Within vdW-DF2, monoclinic HfZrMo₄O₁₆ (space group C2) ((001)-plane biaxial strain: -0.5%) is found to have a conduction-band effective mass of 1.68 m0.
Within r2SCAN, Sr2ScNbO6 (space group Fm-3m) is found to have a conduction-band effective mass of 0.62 m0.
monoclinic As₇PS₁₂ (space group Pm) (fixed Sb₇PS₁₂ cell) was studied in r2SCAN+D3(BJ), where its conduction-band effective mass equals 0.38 m0.
monoclinic ordered Si₀.₅Ge₀.₃Sn₀.₂ (space group Cm) was studied in r2SCAN, where its conduction-band effective mass equals 0.24 m0.
Within PBEsol, monoclinic KAgHgS₂ (space group C2/m) ((010)-plane biaxial strain: +3%) is found to have a conduction-band effective mass of 0.16 m0.
Within WC, monoclinic HgTl₂PbBr₄ (space group C2/m) (-1.5% (100) biaxial strain, out-of-plane dimension fixed) is found to have a conduction-band effective mass of 0.29 m0.
triclinic C₂₂H₈S₆ (space group P1̄) (P = 0.5 GPa) was studied in rVV10 (remark: doubtful: the cell isn't fully relaxed), where its conduction-band effective mass equals 6.82 m0.
Within rev-vdW-DF2, rhombohedral TiPt₂S₆ (space group R3̄) (P = 1.5 GPa) is found to have a conduction-band effective mass of 1.18 m0.
Within TASK, trigonal SnGe₅Se₅Te (space group P3m1) is found to have a conduction-band effective mass of 0.23 m0.
monoclinic C₇H₈Cl₂O₄ (space group C2) (P = 4 GPa) was studied in HSE06+D3, where its conduction-band effective mass equals 3.80 m0.
Within PBEsol, monoclinic In₃GaV₄O₁₆ (space group C2) (remark: doubtful) is found to have a conduction-band effective mass of 2.24 m0.
tetragonal SrGaAlSe₄ (space group P4/nbm) was studied in SG4, where its conduction-band effective mass equals 0.30 m0.
Within r2SCAN, rhombohedral UCdO₄ (space group R3̄m) (+4.5% (0001) biaxial strain, out-of-plane dimension fixed) (remark: doubtful: the result may have an error that comes from the set-up or the analysis) is found to have a conduction-band effective mass of 4.01 m0.
rhombohedral ordered Mg₀.₆Cd₀.₄S (space group R3m) was studied in r2SCAN+rVV10, where its conduction-band effective mass equals 0.22 m0.
cubic BeTe (space group F4̄3m) (uniaxially strained by -2.4% along [110]) was studied in GAM, where its conduction-band effective mass equals 0.41 m0.
Within GLLB-SC, NaSrHgBi (space group F-43m) (-4.5% biaxial strain in the (001) plane, other dimensions held) is found to have a conduction-band effective mass of 0.22 m0.
Within rev-vdW-DF2, ZrSnS2Se2 (space group P3m1) (+2.4% biaxial strain in the (0001) plane) is found to have a conduction-band effective mass of 0.46 m0.
Within r2SCAN+D3(BJ), monoclinic ZrPt₂Se₆ (space group C2/m) ((001)-plane biaxial strain: -1.2%) (remark: doubtful) is found to have a conduction-band effective mass of 0.57 m0.
Within LDA, C10H14O4Pt (space group P-1) (remark: doubtful) is found to have a conduction-band effective mass of 2.57 m0.
Within rVV10, orthorhombic GeH₃Cl (space group Cmc2₁) ((001)-plane biaxial strain: +1%) is found to have a conduction-band effective mass of 0.51 m0.
rhombohedral InGa₆N₇ (space group R3m) (uniaxially strained by -1.5% along [11̄00]) was studied in PBEsol, where its conduction-band effective mass equals 0.13 m0.
cubic NaBaTiBiO₆ (space group F4̄3m) ((001)-plane biaxial strain: +1%) was studied in PBEsol (remark: doubtful), where its conduction-band effective mass equals 0.35 m0.
Within HLE17, tetragonal XeF₄ (space group I4/m) (P = 4 GPa) (remark: doubtful) is found to have a conduction-band effective mass of 2.54 m0.
Within PBEsol, monoclinic FrAgSnCl₂F₄ (space group C2) ((001)-plane biaxial strain: +1.6%) is found to have a conduction-band effective mass of 0.62 m0.
rhombohedral Mg₂Zn₅S₅Se₂ (space group R3m) was studied in r2SCAN, where its conduction-band effective mass equals 0.20 m0.
orthorhombic TaSbO₅ (space group Pmc2₁) was studied in TPSS, where its conduction-band effective mass equals 0.51 m0.
trigonal FeGe₂C₆P₆ (space group P3̄1m) was studied in LDA (remark: doubtful), where its conduction-band effective mass equals 0.43 m0.
Within r2SCAN, rhombohedral Cd₅Mg₂S₆Se (space group R3m) is found to have a conduction-band effective mass of 0.19 m0.
Within mBJ, orthorhombic RbKC₂O₂ (space group Cmcm) (uniaxially strained by +1.5% along [010]) is found to have a conduction-band effective mass of 0.73 m0.
Within PBEsol, SrCdSSe (space group R3m) is found to have a conduction-band effective mass of 0.15 m0.
InSbS2 (space group C2/m) was studied in MS2, where its conduction-band effective mass equals 0.18 m0.
tetragonal BaSnZrTiO₆ (space group P4mm) ((001)-plane biaxial strain: -1.5%) was studied in PBEsol, where its conduction-band effective mass equals 0.79 m0.